Computed values

compound & symmetry & method & remark & result & experiment \\
\hline
AgFe3O6 & P63/mcm & r²SCAN+U & - & calculated minimum direct band gap 0.85 eV & - \\
MnNi6Al & Fm-3m & r2SCAN & - & G-modulus 98 GPa; Young modulus 251 GPa & - \\
Mn4P2Se & R3m & r²SCAN+rVV10 & - & density 4.30 g/cm^3; formation energy ΔEcp relative to the most competing phases 104 meV per atom; cohesive energy 3.96 eV atom⁻¹; density of states at the Fermi level 0.15 per eV per atom & - \\
tantalum ditelluride (TaTe2) & R-3m & r²SCAN+rVV10 & - & total magnetic moment per atom 0.25 μB per atom & - \\
silver selenide (Ag2Se) & Pbcm & r²SCAN+D4 & - & formation energy from the elements -0.12 eV atom⁻¹ & Ag2Se (P212121): formation enthalpy = -38 kJ/mol (298 K) \\
VOCl2 & C2/c & r²SCAN+U+rVV10 & - & formation energy from the elements -1.76 eV atom⁻¹ & VOCl2 (Immm): formation enthalpy = -165 kcal/mol (298 K) \\
K2CaSc2S5 & R3m & r²SCAN+rVV10 & - & formation energy from the elements -2.08 eV atom⁻¹ & - \\
MnO(SO4)·H2O & C2/m & r2SCAN & - & density 2.90 g/cm^3; formation energy ΔEcp relative to the most competing phases 57 meV per atom; cohesive energy 4.18 eV atom⁻¹ & - \\
RbCrF3 & I4/mcm & PBE & - & total magnetic moment per atom 0.00 μB per atom & - \\
Cs12Ag6F19 & P1 & r2SCAN & the magnetic order is undecided & total magnetic moment per atom 0.03 μB per atom & - \\
Sr2ScNbO6 & P2_1/c & r2SCAN & - & density 5.19 g/cm^3; formation energy ΔEcp relative to the most competing phases -64 meV per atom; cohesive energy 6.53 eV atom⁻¹ & - \\
CrNbF6 & I4/mmm & PBE+U & - & density 2.99 g/cm^3 & - \\